Simulation summary

Q: What does PBEsol give for an ultrathin sheet of MoSeTe?
A: The minimum optical phonon frequency ω_min at the Γ point (imaginary modes negative) is 87.66 cm^-1.

Task: estimate the PET-MAD-S 1.6 (machine-learned potential) result for Nb4CP3 (P3m1).
Answer: minimum optical phonon frequency ω_min at the Γ point (imaginary modes negative) 51.99 cm^-1